crystal; symmetry; case; method; remark; result
AgNbRb2Se4; Fddd, orthorhombic; -; SCAN+rVV10; -; theoretical band gap 2.0 eV
Cu2HgSnTe4; I-42m; Lu substituting for Sn, 1 in 4; PET-MAD-S 1.6+D3(BJ) (machine-learned potential); -; substitutional energy -2.0 eV
CuGa6Pd5; C2/m, monoclinic; neutral Va_Pd (site 2 of 3), supercell size: 36 atoms, reference: pure elements; HSE06 hybrid DFT; doubtful: it includes the strain energy of another functional's geometry; formation enthalpy 1.2 eV
N4VW3; Pmm2, orthorhombic; -; AM05; -; near-Fermi-level density of states (DOS, window half-width ≈ 0.4 eV) 0.511 states/eV per atom